Computed values

[r2SCAN, against HSE06's band edges] orthorhombic Li3Cu2Al5Se4S6 in C222, No. 21, As dopant on a Se site: defect's donor level, below the conduction-band bottom = 2.83 eV, defect's acceptor level, above the valence-band top = 1.32 eV, defect's deepest level, from the nearer band edge = 1.32 eV, peak energy of the acceptor's emission = 1.57 eV, defect's classical barrier to capture = 1.36 eV
[r2SCAN, against HSE06's band edges] Lu2Si2O7 in P21/c, F on O's site: defect's donor level, below the conduction-band bottom = 1.78 eV, defect's acceptor level, above the valence-band top = 4.91 eV, depth of F's deepest level = 1.78 eV
[r2SCAN+rVV10, against HSE06's band edges] monoclinic Zn2Ga2S5 in C2, No. 5, P dopant on a S site: defect's donor level, below the conduction-band bottom = 2.80 eV, defect's acceptor level, above the valence-band top = 1.43 eV, defect's deepest level, from the nearer band edge = 1.43 eV, peak energy of the acceptor's emission = 1.36 eV, defect's classical barrier to capture = 0.78 eV
[r2SCAN, against HSE06's band edges] wolframite-type scandium orthotantalate, Cl at an interstitial site: defect's donor level, below the conduction-band bottom = 3.10 eV, defect's acceptor level, above the valence-band top = 2.70 eV, defect's deepest level, from the nearer band edge = 2.70 eV
[r2SCAN+rVV10, against HSE06's band edges] SiTe2 in I213, interstitial H: defect's donor level, below the conduction-band bottom = 1.16 eV, defect's acceptor level, above the valence-band top = 0.93 eV, defect's deepest level, from the nearer band edge = 0.93 eV, formation energy of interstitial H⁺ at the valence-band top = 0.83 eV
[r2SCAN+rVV10, against HSE06's band edges] monoclinic AlBO3 (aluminium orthoborate) in C2/c, No. 15, Cl at an interstitial site: defect's donor level, below the conduction-band bottom = 4.97 eV, defect's acceptor level, above the valence-band top = 3.67 eV, defect's deepest level, from the nearer band edge = 3.67 eV
[r2SCAN+rVV10, against HSE06's band edges] rhombohedral Ca4Sn3Te7 in R-3m, No. 166, H at an interstitial site: defect's donor level, below the conduction-band bottom = 1.28 eV, defect's acceptor level, above the valence-band top = 0.31 eV, defect's deepest level, from the nearer band edge = 0.31 eV, formation energy of interstitial H⁺ at the valence-band top = 1.66 eV
[r2SCAN+rVV10, against HSE06's band edges] orthorhombic CdBe4Te5 in Imm2, No. 44, H at an interstitial site: defect's donor level, below the conduction-band bottom = 1.76 eV, defect's acceptor level, above the valence-band top = 0.57 eV, defect's deepest level, from the nearer band edge = 0.57 eV, formation energy of interstitial H⁺ at the valence-band top = 1.48 eV
[r2SCAN+rVV10, against HSE06's band edges] rhombohedral BeZnGaAlSbAsTe2 in R3m, No. 160, H at an interstitial site: defect's donor level, below the conduction-band bottom = 1.34 eV, defect's acceptor level, above the valence-band top = 0.08 eV, defect's deepest level, from the nearer band edge = 0.08 eV, formation energy of interstitial H⁺ at the valence-band top = 1.65 eV
[r2SCAN, against HSE06's band edges] monoclinic Ag2MgHfO4 in P2/m, No. 10, N dopant on an O site: defect's donor level, below the conduction-band bottom = 2.97 eV, dopant acceptor level above the valence-band top = 0.85 eV, defect's deepest level, from the nearer band edge = 0.85 eV
[r2SCAN, against HSE06's band edges] orthorhombic Li3CuS2 in Ibam, No. 72, Ni dopant on a Cu site: defect's donor level, below the conduction-band bottom = 2.22 eV, defect's deepest level, from the nearer band edge = 0.92 eV, defect's acceptor level, above the valence-band top = 2.17 eV, defect's classical barrier to capture = 1.74 eV, peak energy of the acceptor's emission = 1.74 eV
[r2SCAN+rVV10, against HSE06's band edges] monoclinic NbTeSeI2 in C2/m, No. 12, H at an interstitial site: defect's donor level, below the conduction-band bottom = 0.90 eV, defect's acceptor level, above the valence-band top = 0.66 eV, defect's deepest level, from the nearer band edge = 0.59 eV, formation energy of interstitial H⁺ at the valence-band top, from H2 gas = 1.30 eV
[r2SCAN, against HSE06's band edges] rhombohedral BeB2O4 in R-3, No. 148, Na at an interstitial site: defect's donor level, below the conduction-band bottom = 1.90 eV, defect's acceptor level, above the valence-band top = 7.83 eV, defect's deepest level, from the nearer band edge = 1.90 eV
[r2SCAN, against HSE06's band edges] tetragonal Ag2CdSiS4 in I-42m, No. 121, P dopant on a S site: defect's donor level, below the conduction-band bottom = 1.84 eV, defect's deepest level, from the nearer band edge = 0.92 eV, dopant acceptor level above the valence-band top = 1.18 eV
[r2SCAN, against HSE06's band edges] orthorhombic GaAl2BO6 in Pnma, No. 62, Au at an interstitial site: defect's donor level, below the conduction-band bottom = 1.69 eV, defect's acceptor level, above the valence-band top = 4.63 eV, defect's deepest level, from the nearer band edge = 1.69 eV
[r2SCAN, against HSE06's band edges] cubic La2Pd2O7 in Fd-3m, No. 227, N dopant on an O site: defect's donor level, below the conduction-band bottom = 1.08 eV, defect's deepest level, from the nearer band edge = 0.96 eV
[r2SCAN, against HSE06's band edges] trigonal AlSi2C2N in P3m1, No. 156, B dopant on a C site: defect's donor level, below the conduction-band bottom = 2.60 eV, dopant acceptor level above the valence-band top = 1.17 eV, defect's deepest level, from the nearer band edge = 1.17 eV
[r2SCAN+rVV10, against HSE06's band edges] AlSiAs4Te3 in P-3, interstitial H: defect's donor level, below the conduction-band bottom = 0.90 eV, defect's acceptor level, above the valence-band top = 0.56 eV, defect's deepest level, from the nearer band edge = 0.56 eV, formation energy of interstitial H⁺ at the valence-band top = 0.85 eV
[r2SCAN+rVV10, against HSE06's band edges] monoclinic Sc2Ge3Br12 in Pm, No. 6, Ga dopant on a Ge site: defect's donor level, below the conduction-band bottom = 1.48 eV, defect's acceptor level, above the valence-band top = 1.72 eV, defect's deepest level, from the nearer band edge = 1.48 eV
[r2SCAN+rVV10, against HSE06's band edges] tetragonal K2Na3In4I9 in I4/mmm, No. 139, H at an interstitial site: defect's donor level, below the conduction-band bottom = 1.46 eV, defect's acceptor level, above the valence-band top = 0.32 eV, defect's deepest level, from the nearer band edge = 0.32 eV, formation energy of interstitial H⁺ at the valence-band top = 1.59 eV
[r2SCAN, against HSE06's band edges] hexagonal SrO (strontium monoxide) in P63/mmc, No. 194, N dopant on an O site: defect's donor level, below the conduction-band bottom = 2.98 eV, defect's acceptor level, above the valence-band top = 2.57 eV, depth of N's deepest level = 1.43 eV
[r2SCAN, against HSE06's band edges] trigonal KCuMgSnS4 in P31, No. 144, Ni dopant on a Cu site: defect's donor level, below the conduction-band bottom = 1.23 eV, defect's acceptor level, above the valence-band top = 2.25 eV, defect's deepest level, from the nearer band edge = 1.07 eV, peak energy of the acceptor's emission = 0.95 eV, defect's classical barrier to capture = 0.82 eV
[r2SCAN+rVV10, against HSE06's band edges] dimorphite (tetraarsenic trisulfide), P dopant on a S site: defect's donor level, below the conduction-band bottom = 2.30 eV, dopant acceptor level above the valence-band top = 1.25 eV, defect's deepest level, from the nearer band edge = 1.25 eV
[r2SCAN, against HSE06's band edges] monoclinic Zn2As2O7 (zinc pyroarsenate) in C2/c, No. 15, H at an interstitial site: defect's donor level, below the conduction-band bottom = 1.15 eV, defect's acceptor level, above the valence-band top = 3.01 eV, defect's deepest level, from the nearer band edge = 1.15 eV, formation energy of interstitial H⁺ at the valence-band top, from H2 gas = -2.02 eV
[r2SCAN+rVV10, against HSE06's band edges] trigonal Ba2MgH6 in P-3m1, No. 164, Cs dopant on a Ba site: defect's donor level, below the conduction-band bottom = 2.20 eV, defect's acceptor level, above the valence-band top = 1.69 eV, defect's deepest level, from the nearer band edge = 1.69 eV
[r2SCAN, against HSE06's band edges] MgGa2SiAs4 in I-42m, interstitial H: defect's donor level, below the conduction-band bottom = 0.64 eV, defect's deepest level, from the nearer band edge = 0.64 eV, defect's acceptor level, above the valence-band top = 0.91 eV, formation energy of interstitial H⁺ at the valence-band top = 1.04 eV
[r2SCAN+rVV10, against HSE06's band edges] trigonal PbThI6 in P-31c, No. 163, H at an interstitial site: defect's donor level, below the conduction-band bottom = 2.24 eV, defect's acceptor level, above the valence-band top = 1.62 eV, defect's deepest level, from the nearer band edge = 1.62 eV, formation energy of interstitial H⁺ at the valence-band top, from H2 gas = 0.38 eV
[r2SCAN+rVV10, against HSE06's band edges] orthorhombic ordered In0.25Al0.75Sb in Pmm2, No. 25, H at an interstitial site: defect's donor level, below the conduction-band bottom = 1.12 eV, defect's acceptor level, above the valence-band top = 0.12 eV, defect's deepest level, from the nearer band edge = 0.12 eV, formation energy of interstitial H⁺ at the valence-band top = 1.70 eV
[r2SCAN+rVV10, against HSE06's band edges] orthorhombic ScAlTe3 in Cmc21, No. 36, H at an interstitial site: defect's donor level, below the conduction-band bottom = 0.78 eV, defect's acceptor level, above the valence-band top = 0.58 eV, defect's deepest level, from the nearer band edge = 0.58 eV, formation energy of interstitial H⁺ at the valence-band top = 0.98 eV
[r2SCAN, against HSE06's band edges] orthorhombic Sr2SnO4 (distrontium stannate) in Cmce, No. 64, Mn dopant on a Sn site: defect's donor level, below the conduction-band bottom = 3.82 eV, depth of Mn's deepest level = 1.37 eV, defect's acceptor level, above the valence-band top = 3.24 eV
[r2SCAN+rVV10, against HSE06's band edges] tetragonal BaMgSbF in P4/nmm, No. 129, H at an interstitial site: defect's donor level, below the conduction-band bottom = 1.08 eV, defect's acceptor level, above the valence-band top = 0.67 eV, defect's deepest level, from the nearer band edge = 0.67 eV, formation energy of interstitial H⁺ at the valence-band top = 1.12 eV
[r2SCAN+rVV10, against HSE06's band edges] trigonal AlSiTe3 in P-31m, No. 162, H at an interstitial site: defect's donor level, below the conduction-band bottom = 0.87 eV, defect's acceptor level, above the valence-band top = 0.82 eV, defect's deepest level, from the nearer band edge = 0.82 eV, formation energy of interstitial H⁺ at the valence-band top = 0.82 eV